| Compound | Case | Theory | Result |
|---|---|---|---|
| Ge-Ce co-doped m-ZrO2 (P21/c), 3.12 cat% Ge and 3.12 cat% Ce | relaxed lattice parameters and positions (zero stress), one Zr30GeCeO64 SQS, no configurational averaging | r²SCAN+rVV10 | effective number of nearest neighbors of Ge 5.6; d_mean(Ge), bond length 1.929 Å; effective number of nearest neighbors of Zr 6.6; d_mean(Zr), bond length 2.139 Å; effective number of nearest neighbors of Ce 6.6; d_mean(Ce), bond length 2.245 Å |
| Ge-Sn co-doped m-ZrO2 (P21/c), 3.12 cat% Ge and 3.12 cat% Sn | relaxed lattice parameters and positions (zero stress), one Zr30GeSnO64 SQS, no configurational averaging | r²SCAN+rVV10 | effective number of nearest neighbors of Ge 5.6; d_mean(Ge), bond length 1.930 Å; effective number of nearest neighbors of Zr 6.6; d_mean(Zr), bond length 2.137 Å; effective number of nearest neighbors of Sn 6.2; d_mean(Sn), bond length 2.096 Å |